DFT results

Formula  Symmetry  System  Theory  Remark  Result
CdNiC2O6  R-3  neutral Cd vacancy, 40-atom cell  DFT-LDA  -  cell spin magnetic moment 6.009 μ_B; largest local magnetic moment (spin contribution) 1.502 μ_B
FeWO4Cl  P4/nmm  neutral W vacancy (V_W), 28-atom host supercell, chemical potentials taken from the elemental phases  rVV10  not the ground state  formation enthalpy 11.22 eV
MnCoPt2Ni2 (001) surface  P2/m  d_slab = 6.3 Å  HISS  -  workfunction 4.63 eV
ZrCoSi3  Cmmm  -  r2SCAN meta-GGA  -  mean atomic volume 14.8 Å^3/atom